Computed values

At the MS-PBEl level, RbCo$_{2}$Se$_{2}$ in I4/mmm (remark: doubtful: it relaxed to a cell whose proportions differ from the given one's by over 8%) shows an atomic volume of 22.7 Å³ per atom. At the DFT (r2SCAN) level, MoNi$_{2}$Cu in I4/mmm shows an atomic volume of 11.9 Å³ per atom.